{"formula": "bare Cu(111)", "case": "ordered monolayer of the phosphonic acid C6H2F5O3P (R-PO(OH)2 → RPO3H* + ½ H2, R = pentafluorophenyl)", "xc": "BEEF-vdW on rev-vdW-DF2 geometries", "remark": "not checked against measurements; a small difference, which magnifies errors", "ΔE_rxn per additional molecule for a coverage change from 2.60 to 3.04 nm⁻² (exothermic if negative) [eV]": -2.5, "ΔE_rxn per additional molecule for a coverage change from 3.04 to 3.64 nm⁻² (exothermic if negative) [eV]": -1.1}
{"formula": "methylated amorphous SiO2 (a model of SiOCH), with 2.8 Si-CH3 and 1.4 OH per nm²", "case": "inhibitor layer of ethanol (bound by EtOH → C2H5O* + H*, opening a bond of the surface), 1.45 nm² cell", "xc": "HSE06-D3(BJ)//r2SCAN+rVV10", "remark": "r2SCAN+rVV10 missed its lab check on layers' densities and losses; one patch of a glass that a learned potential made; sensitive to the site; the slab may have a lower form; this layer may not form", "reaction energy per newly adsorbed molecule as the surface density rises from 0 to 0.7 molecules/nm² [eV]": -1.29, "reaction energy per newly adsorbed molecule as the surface density rises from 0.7 to 1.4 molecules/nm² [eV]": -1.00, "reaction energy per newly adsorbed molecule as the surface density rises from 1.4 to 2.1 molecules/nm² [eV]": -0.47, "reaction energy per newly adsorbed molecule as the surface density rises from 2.1 to 2.8 molecules/nm² [eV]": -0.58, "reaction energy per newly adsorbed molecule as the surface density rises from 2.8 to 3.4 molecules/nm² [eV]": -0.65, "reaction energy per newly adsorbed molecule as the surface density rises from 3.4 to 4.1 molecules/nm² [eV]": -0.37}
{"formula": "amorphous Si3N4 bearing 4.3 fluorine atoms and 4.3 NH groups per square nanometer", "case": "inhibitor layer of butanethiol (bound by BuSH → C4H9S* + H*, opening a bond of the surface), 1.16 nm² supercell", "xc": "rev-vdW-DF2//r2SCAN+rVV10", "remark": "r2SCAN+rVV10 missed its lab check on layers' densities and losses; one patch of a glass that a learned potential made; sensitive to the site; the slab has a lower form; this layer may not form", "reaction energy per newly adsorbed molecule as the surface density rises from 0 to 0.9 molecules/nm² [eV]": -1.41, "reaction energy per newly adsorbed molecule as the surface density rises from 0.9 to 1.7 molecules/nm² [eV]": -1.05, "reaction energy per newly adsorbed molecule as the surface density rises from 1.7 to 2.6 molecules/nm² [eV]": -0.24}
{"formula": "bare TiN(100) slab", "case": "inhibitor layer of ethanethiol (bound by EtSH → C2H5S* + ½ H2), 1.78 nm² supercell", "xc": "RPBE//r2SCAN+rVV10", "remark": "r2SCAN+rVV10 missed its lab check on layers' densities and losses; its electronic state is in doubt", "reaction energy per newly adsorbed molecule as the surface density rises from 3.4 to 3.9 molecules/nm² [eV]": 0.02, "reaction energy per newly adsorbed molecule as the surface density rises from 3.9 to 4.5 molecules/nm² [eV]": -0.18, "reaction energy per newly adsorbed molecule as the surface density rises from 5 to 5.6 molecules/nm² [eV]": 0.61}
{"formula": "bare monoclinic HfO2(-111) substrate", "case": "ordered monolayer of the alcohol C10H5F17O (R-OH → RO* + H*, R = 1H,1H,2H,2H-perfluorodecyl, H* on a surface anion)", "xc": "rev-vdW-DF2", "remark": "not checked against measurements; a small difference, which magnifies errors; at one density or more, protons moved, so the layer isn't quite the equation's product", "ΔE_rxn per additional molecule for a coverage change from 2.29 to 3.44 nm⁻² (exothermic if negative) [eV]": -1.7}
{"formula": "bare molybdenum(110)", "case": "inhibitor layer of 1,3-diisopropylimidazol-2-ylidene (bound by IiPr → C9H15N2* + ½ H2), 1.54 nm² supercell", "xc": "rev-vdW-DF2//r2SCAN+rVV10", "remark": "r2SCAN+rVV10 missed its lab check on layers' densities and losses", "reaction energy per newly adsorbed molecule as the surface density rises from 0 to 0.7 molecules/nm² [eV]": -3.42, "reaction energy per newly adsorbed molecule as the surface density rises from 0.7 to 1.3 molecules/nm² [eV]": -3.05, "reaction energy per newly adsorbed molecule as the surface density rises from 1.3 to 2 molecules/nm² [eV]": -1.58}
{"formula": "hydroxylated α-Al2O3(0001) (15.3 bridging OH/nm²)", "case": "ordered monolayer of the silanetriol C12H12O3Si (O-H* + R-Si(OH)3 → O-Si(OH)2R* + H2O, R = biphenyl-4-yl)", "xc": "r2SCAN+rVV10 on rev-vdW-DF2 geometries", "remark": "not checked against measurements; the silanes aren't cross-linked; a small difference, which magnifies errors", "ΔE_rxn per additional molecule for a coverage change from 3.41 to 5.11 nm⁻² (exothermic if negative) [eV]": 2.3}
{"formula": "(0001) face of bare ruthenium", "case": "ordered monolayer of the alkyne C20H38 (R-C≡CH → RCC* + ½ H2, R = octadecyl)", "xc": "BEEF-vdW on rev-vdW-DF2 geometries", "remark": "not checked against measurements; a small difference, which magnifies errors", "ΔE_rxn per additional molecule for a coverage change from 3.97 to 4.54 nm⁻² (exothermic if negative) [eV]": -1.8, "ΔE_rxn per additional molecule for a coverage change from 4.54 to 5.29 nm⁻² (exothermic if negative) [eV]": -4.6}
{"formula": "(110) face of bare tungsten", "case": "ordered monolayer of the phosphonic acid C18H39O3P (R-PO(OH)2 → RPO3* + H2, R = octadecyl)", "xc": "rev-vdW-DF2", "remark": "not checked against measurements; a small difference, which magnifies errors", "ΔE_rxn per additional molecule for a coverage change from 3.54 to 4.04 nm⁻² (exothermic if negative) [eV]": -4.9, "ΔE_rxn per additional molecule for a coverage change from 4.04 to 4.72 nm⁻² (exothermic if negative) [eV]": -5.4}
{"formula": "bare monoclinic WO3(001) substrate", "case": "ordered monolayer of the sulfonic acid C12H26O3S (R-SO3H → RSO3* + H*, R = dodecyl, H* on a surface anion)", "xc": "optB88-vdW on rev-vdW-DF2 geometries", "remark": "not checked against measurements; a small difference, which magnifies errors; at one density or more, protons moved, so the layer isn't quite the equation's product", "ΔE_rxn per additional molecule for a coverage change from 1.84 to 3.69 nm⁻² (exothermic if negative) [eV]": -3.0}
{"formula": "bare (111) surface of Cu2O", "case": "ordered monolayer of the thiol C11H22S (R-SH → RS* + H*, R = undec-10-enyl, H* on a surface anion)", "xc": "r2SCAN+rVV10 on rev-vdW-DF2 geometries", "remark": "not checked against measurements; a non-stoichiometric surface may be more stable; a small difference, which magnifies errors; at one density or more, the molecules pull a cation off the surface, and may etch it; at one density or more, includes a rearrangement of the surface", "ΔE_rxn per additional molecule for a coverage change from 3.23 to 4.84 nm⁻² (exothermic if negative) [eV]": -2.4}
{"formula": "bare cobalt(0001)", "case": "inhibitor layer of bis(dimethylamino)dimethylsilane (bound by SiMe2(NMe2)2 → SiC6H17N2* + ½ H2), 1.47 nm² supercell", "xc": "rev-vdW-DF2//r2SCAN+rVV10", "remark": "r2SCAN+rVV10 missed its lab check on layers' densities and losses; another form might fill its gaps", "reaction energy per newly adsorbed molecule as the surface density rises from 0 to 0.7 molecules/nm² [eV]": -0.86, "reaction energy per newly adsorbed molecule as the surface density rises from 0.7 to 1.4 molecules/nm² [eV]": -0.47}